First-principles data

intermetallic CuAuIn₂ (No. 123), at 10 GPa
functional: DFT-HSE06
remark: doubtful
average Fermi velocity: 12.35 10⁵ m/s